DFT results

Formula; System; Theory; Remark; Result
c-Si; substitutional zinc (Zn(Si)), charge 0, spin 1, about C3v symmetry, nucleus: Si with 4 Si at 2.36 to 2.37 Å, 5.94 Å from the atom with the most spin, mean of 6 alike; HSE06; "the ground state is unsure; sensitive to the k-mesh"; "Voronoi atomic spin population ρ 0.033 electrons; s-orbital spin population in the atom's PAW sphere 0.002 electrons; integrated p spin density inside the atomic PAW sphere 0.015 electrons; atomic d spin population ρd (PAW sphere) 0.001 electrons"
4H-CSi; silicon–carbon divacancy (Vac(Si)–Vac(C)), 4H polytype, charge 0, spin 1, on the hexagonal site of Si and the quasi-cubic site of C, about Cs symmetry, nucleus: Si with 4 C at 1.83 to 1.90 Å, 1.83 Å from the atom with the most spin, mean of 2 alike; r²SCAN on HSE06 geometries; the ground state is unsure; Voronoi atomic spin population ρ 0.007 electrons